Simulation summary

DFT-PBEsol gives Sn2PbCaTeS3 (C2/m, #12) (remark: doubtful: the cell and its end members may not have kept one structure) an energy of mixing from CaPbSn2Te4 and CaPbSn2S4 in the Imma structure of 79.29 meV/atom.